DFT results

Task: estimate the PBEsol (partly with r²SCAN force constants) + T-matrix and Boltzmann transport result for an Er-on-C substitution in 4H-carborundum (space group P6$_{3}$mc) (4H polytype, C k site, charge state +2, 1 unpaired electron, Er relaxed off-site, free-carrier scattering neglected, defect concentration 1×10²⁰ cm⁻³) (remark: the same calculation in r2SCAN missed its lab check on dopants that give free carriers; the defect's scattering is probably a little low; leaves out scattering by the defect's spin or reorientation; from a small supercell, whose images affect the defect strongly).
Answer: κ$_{lat}$ perpendicular to c at 300 K 76.1 W/(m·K) and lattice thermal conductivity along the c axis at 300 K 82.1 W/(m·K)